Compound	Space group	Method	ΔE(VB1–VB2) [eV]
F6 Sr2 Zn1	Cmce, No. 64	r2SCAN meta-GGA	0.00
Lu2 O7 Ti2	C2/m, No. 12	r2SCAN meta-GGA	0.25